Calculations on Cs2PdSeTe in Pmc21 with PBEsol yield an E_f of -0.86 eV per atom.

Calculations on P2SbSn4 in R-3m with optB88-vdW (remark: doubtful: it includes the strain energy of another functional's geometry) yield an E_f of 0.03 eV per atom.

With HSE06, we obtain for Cs2PbF2Cl2 in I4/mmm an E_f of -2.21 eV per atom.

Calculations on the scandium copper silicide ScCu2Si in Cmcm with PBEsol yield an E_f of -0.50 eV per atom.

With LDA, we obtain for Al3As2Sb in Pmn21 an E_f of -0.38 eV per atom.

Calculations on the zirconium platinum germanide ZrPtGe in Pnma with rVV10 (remark: doubtful: it includes the strain energy of another functional's geometry) yield an E_f of -0.89 eV per atom.

Calculations on ordered Cu2HgSiTe1.5S2.5 in Pm with HSE06 yield an E_f of -0.36 eV per atom.

Calculations on the lanthanum copper zinc silicide La2CuZnSi2 in P-6m2 with PBEsol yield an E_f of -0.63 eV per atom.

Calculations on a sheet of Mo5S6Se4 in Cm (1 layer) with HSE06+D3(BJ) (remark: doubtful: it includes the strain energy of another functional's geometry) yield an E_f of -0.79 eV per atom.

Calculations on BiO8SbY2 in Cmmm with r2SCAN yield an E_f of -2.34 eV per atom.

With rVV10, we obtain for a two-dimensional structure of Ge2P2Sr in R-3m (1 layer) an E_f of -0.36 eV per atom.

With SG4, we obtain for Nb3V4Sn2 intermetallic in P-3m1 (remark: doubtful: it includes the strain energy of another functional's geometry) an E_f of -0.11 eV per atom.

With r²SCAN+D3(BJ)+SOC, we obtain for NbIrIn intermetallic in P-62m (remark: doubtful: it includes the strain energy of another functional's geometry) an E_f of -0.36 eV per atom.

Calculations on LaSc2In3 intermetallic in P4/mmm with r²SCAN+SOC yield an E_f of -0.57 eV per atom.

Calculations on La2OSe2 in Cmcm with PBEsol yield an E_f of -2.45 eV per atom.

With OFR2, we obtain for the lutetium scandium hafnium nitride Lu2Sc2HfN4 in Cm (remark: doubtful: it includes the strain energy of another functional's geometry) an E_f of -1.84 eV per atom.